Computed values

| formula | symmetry | case | functional | remark | result |
|---|---|---|---|---|---|
| inverse spinel NFO | Imma, orthorhombic | Cu-on-Ni substitution (Cu_Ni), 1 of 4 replaced | DFT-r2SCAN | doubtful | M_tot per cell 44.99 μB; largest on-site spin moment 4.096 μB |
| zinc-blende aluminium phosphide | - | Br-on-P substitution (Br_P), Br doping level: 6.25% | DFT-HSE06 | doubtful | M_tot per cell 0.250 μB; largest on-site spin moment 0.007 μB |
| tetragonal UFe8Al4 | I4/mmm, tetragonal | Co-on-Fe substitution (Co_Fe) (site 2 of 2), Co doping level: 6.25% | BEEF-vdW | doubtful: differences from other cells or methods may come from unequal k-meshes, smearings or other settings | M_tot per cell 21.84 μB |
| rhombohedral ScCuO2 | - | Te-on-Sc substitution (Te_Sc), 1 of 7 replaced | DFT-r2SCAN | - | M_tot per cell 1 μB; largest on-site spin moment 0.209 μB |
| monoclinic YSc4In3N8 | Pm, monoclinic | neutral Sc vacancy (V_Sc) (site 3 of 4), 32-atom supercell | DFT-r2SCAN | - | M_tot per cell 2.996 μB; largest on-site spin moment 0.454 μB |
| monoclinic K4ThO4 | C2/m, monoclinic | neutral native O interstitial (O_i), 27-atom supercell | DFT (LDA) | doubtful: the moment doesn't fit the electron count, so bands are partly filled on this k-mesh | M_tot per cell 0.568 μB; largest on-site spin moment 0.506 μB |
| monoclinic Li2In2SiS6 | Cc, monoclinic | neutral Li on the Si site (Li_Si), 44-atom supercell | DFT (LDA) | - | M_tot per cell 1 μB; largest on-site spin moment 0.359 μB |
| La3BiO7 | Cmcm | Ca substituting for La (7-fold site), 1 in 12 | DFT-PBEsol | doubtful | M_tot per cell 0.488 μB; largest on-site spin moment 0.301 μB |
| tetragonal K2TlFeO4 | I-4, tetragonal | Ti-on-Fe substitution (Ti_Fe), 1 of 4 replaced | BLYP | not the ground state | M_tot per cell 14.07 μB; largest on-site spin moment 3.750 μB |
| Cs2AgInCl6 | I4/mmm | S substituting for Cl, 1 in 18 | DFT (LDA) | - | M_tot per cell 1 μB; largest on-site spin moment 0.708 μB |
| monoclinic In3PAs2 | Pm, monoclinic | Fe-on-In substitution (Fe_In) (site 3 of 6), Fe doping level: 4.17% | DFT-PBEsol | doubtful: the moment doesn't fit the electron count, so bands are partly filled on this k-mesh | M_tot per cell 4.482 μB; largest on-site spin moment 3.115 μB |
| Ta2AlC MAX phase | P63/mmc | Fe substituting for Al, 1 in 8 | DFT-HSE06 | doubtful | M_tot per cell 3.774 μB |
| trigonal Nb3Mn5Co3Al | P3m1, trigonal | neutral Al on the Nb site (Al_Nb) (next to 3 Al, 6 Co, 6 Mn and 1 Nb), 36-atom supercell | rev-vdW-DF2 | doubtful | M_tot per cell 2.618 μB |
| trigonal Ca2CdO3 | P-3m1, trigonal | Cl-on-O substitution (Cl_O) (next to 3 Ca and 3 Cd), 1 of 12 replaced | DFT-r2SCAN | doubtful: the moment doesn't fit the electron count, so bands are partly filled on this k-mesh | M_tot per cell 0.555 μB; largest on-site spin moment 0.067 μB |
| CdZn5S6 | R3 | neutral H interstitial, 24-atom cell | DFT-r2SCAN | - | M_tot per cell 1 μB; largest on-site spin moment 0.171 μB |
| orthorhombic ZnSiN2 | Pna21 | B substituting for Zn, 1 in 8 | r2SCAN+D4 | - | M_tot per cell 1 μB; largest on-site spin moment 0.088 μB |
| triclinic SeS (selenium monosulfide) | P1, triclinic | Cl-on-Se substitution (Cl_Se) (site 1 of 3), 1 of 12 replaced | r2SCAN+D3(BJ) | - | M_tot per cell 0.998 μB; largest on-site spin moment 0.389 μB |
| cotunnite-type MnF2 | Pnma | neutral Li interstitial, 24-atom cell | r2SCAN+rVV10 | not the ground state | M_tot per cell 39.03 μB; largest on-site spin moment 4.493 μB |
| zircon-type hafnium orthosilicate | - | Na-on-Hf substitution (Na_Hf), Na doping level: 25% | DFT (LDA) | - | M_tot per cell 2.986 μB; largest on-site spin moment 0.303 μB |
| L12 Pd3Sn | - | Ru-on-Sn substitution (Ru_Sn), 1 of 8 replaced | DFT (LDA) | doubtful: the moment doesn't fit the electron count, so bands are partly filled on this k-mesh | M_tot per cell 2.538 μB; largest on-site spin moment 1.541 μB |
| RbK3Au2P2 | Pm | neutral P vacancy (site 1 of 2), 32-atom cell | DFT (LDA) | doubtful | M_tot per cell 0.211 μB; largest on-site spin moment 0.025 μB |
| tetragonal CsLiMnTe2 | I-4m2, tetragonal | Cr-on-Mn substitution (Cr_Mn), 1 of 5 replaced | DFT-r2SCAN | not the ground state | M_tot per cell 24 μB; largest on-site spin moment 4.535 μB |
| rhombohedral Ca4Sn3GeN8 | R-3m, rhombohedral | neutral N vacancy (V_N) (next to 3 Ca and 3 Sn), 32-atom supercell | DFT-PBEsol | doubtful | M_tot per cell 0.218 μB; largest on-site spin moment 0.014 μB |
| trigonal RbHgGaF6 | P312, trigonal | neutral F vacancy (V_F), 27-atom supercell | DFT-r2SCAN | - | M_tot per cell 1 μB; largest on-site spin moment 0.293 μB |
| rhombohedral Tl3TeO3F3 | R3, rhombohedral | Zn-on-Tl substitution (Zn_Tl) (next to 3 F and 3 O), 1 of 9 replaced | DFT-r2SCAN | - | M_tot per cell 1 μB; largest on-site spin moment 0.228 μB |
| α-nickel molybdate | - | Pd-on-Ni substitution (Pd_Ni) (site 2 of 2), 1 of 4 replaced | r2SCAN+rVV10 | - | M_tot per cell 8 μB; largest on-site spin moment 1.668 μB |
| rhombohedral RbEuS2 | R-3m, rhombohedral | As-on-S substitution (As_S), 1 of 14 replaced | DFT-HSE06 | - | M_tot per cell 41 μB; largest on-site spin moment 6.285 μB |
| pyrite-type SiN2 | - | Se-on-N substitution (Se_N), 1 of 16 replaced | DFT-r2SCAN | - | M_tot per cell 1 μB; largest on-site spin moment 0.303 μB |
| kagome-staircase nickel orthovanadate | - | Pt-on-vanadium substitution (Pt_V), 1 of 4 replaced | r2SCAN+rVV10 | - | M_tot per cell 11 μB; largest on-site spin moment 1.597 μB |
| orthorhombic V3O7 (trivanadium heptoxide) | Pmmn, orthorhombic | neutral Li at an interstitial site (Li_i), 40-atom supercell | rVV10 | - | M_tot per cell 5 μB; largest on-site spin moment 0.442 μB |
| tetragonal Ga2Te5 (digallium pentatelluride) | I4/m, tetragonal | Ti-on-Te substitution (Ti_Te) (4-fold site), 1 of 40 replaced | DFT-r2SCAN | - | M_tot per cell 2 μB; largest on-site spin moment 1.730 μB |
| Ca2Ga2O5 | Ima2 | Cd substituting for Ga (4-fold site), 25% Cd | WC | doubtful: the moment doesn't fit the electron count, so bands are partly filled on this k-mesh | M_tot per cell 0.625 μB; largest on-site spin moment 0.097 μB |